Simulation summary

TiMoB4 in P6/mmm, V_Mo× defect, 24-atom supercell / rVV10 / N(E) within ~0.4 eV of EF 0.290 states/eV per atom
Mg5HfAu6 in P-1, neutral Mg vacancy (site 3 of 3), 24-atom cell / LDA / N(E) within ~0.4 eV of EF 0.387 states/eV per atom
AcAlS3 in C2/m, Te substituting for S (next to 2 Al), 1 in 18 / r2SCAN / substitution energy 2.12 eV
CaLaAsSe in R3m, (11-20)-oriented surface, 10.7-Å-thick slab / HISS / calculated energy band gap 1.37 eV
TiCoAl in P-62m, (10-10) surface, 8.0 Å film / PBEsol / WF 4.41 eV
Ga6AlAs7 in I-4m2, S_As defect (site 4 of 4), 1 out of 14 / r2SCAN / substitution energy 0.47 eV
Mg5Au3 in I4/mcm, (100)-oriented surface, 10.6-Å-thick slab / r2SCAN / specific surface energy 1.14 J m-2
ilmenite LiNbO3, Ru_Nb defect, 1 out of 8 / LDA (remark: doubtful) / calculated largest energy gap near the Fermi level 1.323 eV; vs lab value: undoped LiNbO3 (R3c): optical gap 3.8 eV (single crystal, approximate, absorption edge at 330 nm)
Ti2PtNi2 in P4/mbm, (100)-oriented surface, 13.4-Å-thick slab / LDA (remark: doubtful: it includes the strain energy of another functional's geometry) / specific surface energy 2.67 J m-2
PtAu4Ag in Cmc21 / r2SCAN / N(E) within ~0.4 eV of EF 0.332 states/eV per atom
BaN6 in P21/m, (010) surface, 6.5 Å film / LDA (remark: doubtful: it includes the strain energy of another functional's geometry) / specific surface energy 0.41 J m-2
Co5NiAg2 in Cm, V_Co× defect (site 2 of 5), 24-atom supercell / PBEsol / N(E) within ~0.4 eV of EF 1.086 states/eV per atom / spin polarization near the Fermi level -68.84 % / total spin moment per cell 25.25 Bohr magnetons / maximum site-projected spin moment 1.762 Bohr magnetons